Ca2(O2)F2 (space group Cmce, #64) by r2SCAN -> computed band-gap energy 3.9 eV
AgCd2AlTe4 (space group I-42m, #121) by a fit to the RPA's screening (on r2SCAN's bands) -> screening parameter 1.14 Å⁻¹
V5Cr (space group Cmmm, #65) by PBEsol+DMFT at 600 K with a fixed double counting -> relative DMFT spectral weight of the magnetic ions at the poorer gap edge (taken as 0 for no gap or a gap set by a wide band) 0.00 %
Mg2PN3 (space group Cmc2_1, #36) by diffusion Monte Carlo on cohesion (with LDA's fixed nodes) -> cohesive energy E_coh from diffusion quantum Monte Carlo 4.63 eV/atom
VCo2Pd (space group R-3m, #166) by r2SCAN -> volume per atom 12 Å³ per atom
LiNi3O4 (space group C2/m, #12) by r2SCAN+DMFT at 600 K -> fractional character of one magnetic ion type at the poorer band-gap edge from DMFT 28 %
Ra3SrN2F2 (space group Cm) by r2SCAN -> K0 47 GPa
ThMg2 (space group Fd-3m), (100) surface by r2SCAN -> E_vac − EF 3.4 eV
orthorhombic CaNbO3 by PBEsol+DMFT at 600 K, paramagnetic -> DMFT quasiparticle mass enhancement m*/mb 1.36, linear specific-heat coefficient γ (DMFT, per f.u.) 7.5 mJ/(mol K²), instantaneous on-site magnetic moment m_inst (DMFT) 1.497 μB, local magnetic moment at long times in dynamical mean-field theory 0.28 μB, DMFT spectral gap in the paramagnetic state 0.0 eV
brucite-type iron(II) hydroxide by r2SCAN+U+rVV10 -> K0 64 GPa
BaCaP4O12 (space group P21/c) by r2SCAN+rVV10 -> volume per atom 14 Å³ per atom
Ti3MoGa2 (space group P-3m1, #164) by r2SCAN -> G-modulus 79 GPa, Young's modulus E 201 GPa